Simulation summary

compound, symmetry, method, DOS near EF (about ±0.4 eV) [states/eV per atom]
tetragonal Ca4RhPd3, "P4/mmm, tetragonal", OFR2, 0.396